[optB86b-vdW] monolayer InSe on a polar monolayer of α-In2Se3-type Al2Te3, 1×1 on 1×1 cells, the polar layer strained to fit, as the polar layer's dipole switches from away from InSe to toward it (remark: not checked against measurements; rough, as the gap is nearly or fully closed; sensitive to the choice of valence shells): change in energy = 0.38 meV/Å²